{"formula": "FeCo2CuN", "sg": "P4/mmm", "xc": "DFT-r2SCAN", "imaginary part of the dielectric constant due to interband transitions at 3 eV": 11, "imaginary part of the dielectric constant due to interband transitions at 5 eV": 10}
{"formula": "ScAgAl", "sg": "P-6m2", "xc": "DFT-r2SCAN", "imaginary part of the dielectric constant due to interband transitions at 0.5 eV": 11, "imaginary part of the dielectric constant due to interband transitions at 0.75 eV": 5.8, "imaginary part of the dielectric constant due to interband transitions at 1 eV": 22, "imaginary part of the dielectric constant due to interband transitions at 1.25 eV": 44, "imaginary part of the dielectric constant due to interband transitions at 1.5 eV": 23, "imaginary part of the dielectric constant due to interband transitions at 2 eV": 12}
{"formula": "BaSb₂", "sg": "P2₁/m, monoclinic", "xc": "r2SCAN+rVV10", "imaginary part of the dielectric constant due to interband transitions at 0.5 eV": 7.4, "imaginary part of the dielectric constant due to interband transitions at 0.75 eV": 6.4, "imaginary part of the dielectric constant due to interband transitions at 1 eV": 6.5, "imaginary part of the dielectric constant due to interband transitions at 1.25 eV": 14, "imaginary part of the dielectric constant due to interband transitions at 1.5 eV": 14, "imaginary part of the dielectric constant due to interband transitions at 2 eV": 13}
{"formula": "Ca₂GaGe₃", "sg": "Cm, monoclinic", "xc": "DFT-r2SCAN", "imaginary part of the dielectric constant due to interband transitions at 0.5 eV": 52, "imaginary part of the dielectric constant due to interband transitions at 0.75 eV": 36, "imaginary part of the dielectric constant due to interband transitions at 1 eV": 25, "imaginary part of the dielectric constant due to interband transitions at 1.25 eV": 23, "imaginary part of the dielectric constant due to interband transitions at 1.5 eV": 26, "imaginary part of the dielectric constant due to interband transitions at 2 eV": 22}
{"formula": "Nd₂Zn₅Sn", "sg": "Cmcm, orthorhombic", "xc": "DFT-r2SCAN", "imaginary part of the dielectric constant due to interband transitions at 3 eV": 17, "imaginary part of the dielectric constant due to interband transitions at 5 eV": 7.8}
{"formula": "CaCe₃P₄", "sg": "Cmmm, orthorhombic", "xc": "DFT-r2SCAN", "imaginary part of the dielectric constant due to interband transitions at 3 eV": 9.5, "imaginary part of the dielectric constant due to interband transitions at 5 eV": 8.4}
{"formula": "CaY₅In₆", "sg": "Immm, orthorhombic", "xc": "DFT-r2SCAN", "imaginary part of the dielectric constant due to interband transitions at 3 eV": 10, "imaginary part of the dielectric constant due to interband transitions at 5 eV": 5.9}
{"formula": "ErCo2Si2", "sg": "I4/mmm", "xc": "DFT-r2SCAN", "imaginary part of the dielectric constant due to interband transitions at 3 eV": 12, "imaginary part of the dielectric constant due to interband transitions at 5 eV": 7.0}